Calculated properties

* Ti5As3 (space group P63/mcm): HSE06 density of states within about 0.4 eV of the Fermi level 0.658 states/eV per atom
* SnSc3CN (space group P-3m1, trigonal): PBEsol density of states within about 0.4 eV of the Fermi level 0.342 states/eV per atom
* Ag-Cu-Ni compound Ag4Cu2Ni3 (space group Cm, monoclinic): r²SCAN density of states within about 0.4 eV of the Fermi level 0.754 states/eV per atom, spin polarisation near the Fermi level -38.96 %, largest spin moment on one atom 0.451 μB, energy of mixing from Ag4Cu5 and Ag4Ni5 in the C2/m structure 24.27 meV/atom
* Ga2In3PSb4 (space group R3m, rhombohedral), point defect Ge_{Sb} (site 2 of 4), 1/16 substitution: HSE12 density of states within about 0.4 eV of the Fermi level 0.108 states/eV per atom
* tungsten titanium oxide (WTiO4) (space group Pmc21, orthorhombic), point defect F_{O} (next to 2 W), 1/16 substitution: HSE06 (remark: doubtful: the average over energy may be far from the value at the Fermi level itself, and can even change the other way) density of states within about 0.4 eV of the Fermi level 0.131 states/eV per atom
* Sr3Rh2Zn (space group R-3c), neutral Sr interstitial, 24-atom cell: optB88-vdW (remark: doubtful: the average over energy may be far from the value at the Fermi level itself, and can even change the other way) density of states within about 0.4 eV of the Fermi level 0.507 states/eV per atom
* Ca-Ni-Zn compound CaNi2Zn3 (space group P6/mmm, hexagonal), point defect Sn_{Zn} (site 1 of 2), 5.56% Sn doping: HSE06 density of states within about 0.4 eV of the Fermi level 0.360 states/eV per atom
* Y4BSe3 (space group Cmmm, orthorhombic): r2SCAN-L density of states within about 0.4 eV of the Fermi level 0.286 states/eV per atom
* Mg-Ti compound MgTi5 (space group P-6m2, hexagonal), point defect Ti_{Mg}×, calculated in a cell of 24 atoms: vdW-DF3-opt2 density of states within about 0.4 eV of the Fermi level 1.232 states/eV per atom
* yttrium iron germanide (Y3Fe2Ge7) (space group P2/m, monoclinic), point defect Sb_{Ge} (site 4 of 4), 1/14 substitution: PBEsol (remark: doubtful: the average over energy may be far from the value at the Fermi level itself, and can even change the other way) density of states within about 0.4 eV of the Fermi level 0.566 states/eV per atom
* tantalum niobium nitride (TaNbN2) (space group P-62m, hexagonal): r²SCAN density of states within about 0.4 eV of the Fermi level 0.068 states/eV per atom
* tungsten chromium nitride (W5Cr3N8) (space group P3m1, trigonal): HSE06 (remark: doubtful: the cell isn't fully relaxed) density of states within about 0.4 eV of the Fermi level 0.260 states/eV per atom, spin polarisation near the Fermi level 13.74 %, largest spin moment on one atom 2.014 μB
* La-Ru-Ga compound La4RuGa2 (space group P1, triclinic), point defect Ru_{La}× (site 4 of 8), calculated in a cell of 28 atoms: PBEsol (remark: doubtful: a reported test of magnetic order or of stability may not show what is said of it) density of states within about 0.4 eV of the Fermi level 0.900 states/eV per atom
* TiSn3S4Te4 (space group C2/m), neutral Te vacancy (next to 2 Sn, 1 Te and 1 Ti), 36-atom cell: HSE06 density of states within about 0.4 eV of the Fermi level 0.212 states/eV per atom
* Ba3Sr2CaPd3Ag3 (space group C2): vdW-DF density of states within about 0.4 eV of the Fermi level 0.498 states/eV per atom, energy of mixing from BaSrPdAg and BaCaPdAg in the Amm2 structure 0.974 meV/atom
* TaTiP2 (space group Pc): vdW-DF-C09 density of states within about 0.4 eV of the Fermi level 0.669 states/eV per atom
* Mg-Ag-In compound Mg2Ag2In (space group P4/mbm, tetragonal), point defect Sn_{In}, 1/6 substitution: MS-B86bl (remark: doubtful) density of states within about 0.4 eV of the Fermi level 0.269 states/eV per atom
* Ti3NSe (space group Cmcm, orthorhombic), point defect Br_{Se}, 1/6 substitution: MS-PBEl density of states within about 0.4 eV of the Fermi level 0.600 states/eV per atom
* Co2NiGa3 (space group P4/mmm): TM density of states within about 0.4 eV of the Fermi level 0.529 states/eV per atom
* Ni3GeS4 (space group I-42m, tetragonal), point defect Cr_{Ni} (site 1 of 2), 1/12 substitution: r²SCAN density of states within about 0.4 eV of the Fermi level 0.678 states/eV per atom, spin polarisation near the Fermi level 13.76 %, largest spin moment on one atom 3.163 μB
* Ti-Ta-Mo compound TiTaMo2 (space group P4/mmm, tetragonal), tantalum-site vanadium, 1/8 substitution: HSE12 density of states within about 0.4 eV of the Fermi level 0.775 states/eV per atom
* AuTeSe (space group P2/c, monoclinic), point defect V_{Au}× (4-fold site), calculated in a cell of 24 atoms: HSE06 density of states within about 0.4 eV of the Fermi level 0.323 states/eV per atom
* Ni5GeSi (space group P4/mmm, tetragonal), point defect Al_{Ge}, 1/4 substitution: r²SCAN density of states within about 0.4 eV of the Fermi level 0.593 states/eV per atom
* In2Al2NPAs2 (space group Pmm2, orthorhombic): PBEsol density of states within about 0.4 eV of the Fermi level 0.075 states/eV per atom, energy of mixing from In4NPAs2 and Al4NPAs2 in the Pmm2 structure 37.19 meV/atom
* iridium platinum silicide (IrPtSi) (space group F-43m, cubic): r²SCAN density of states within about 0.4 eV of the Fermi level 0.304 states/eV per atom
* zirconium palladium silicide (ZrPd6Si4) (space group P-6m2, hexagonal): r²SCAN density of states within about 0.4 eV of the Fermi level 0.379 states/eV per atom
* scandium silicide (Sc2Si3) (space group Fdd2, orthorhombic), point defect Zr_{Sc}, 1/12 substitution: PBEsol density of states within about 0.4 eV of the Fermi level 0.377 states/eV per atom
* iridium silicide (Ir2Si) (space group Pnma, orthorhombic): LDA density of states within about 0.4 eV of the Fermi level 0.496 states/eV per atom
* Y6BiAs2S3 (space group P-1), neutral S vacancy (site 2 of 2), 36-atom cell: r²SCAN density of states within about 0.4 eV of the Fermi level 0.344 states/eV per atom
* strontium magnesium platinum silicide (SrMg2PtSi) (space group I4mm, tetragonal): rMS-RPBEl density of states within about 0.4 eV of the Fermi level 0.411 states/eV per atom
* rock salt ScSe, point defect Re_{Sc}, 25% Re doping: r2SCAN+SOC density of states within about 0.4 eV of the Fermi level 0.554 states/eV per atom
* Ta2GaC (space group R3m), Zn substituting for Ga, 25% Zn: LDA density of states within about 0.4 eV of the Fermi level 0.319 states/eV per atom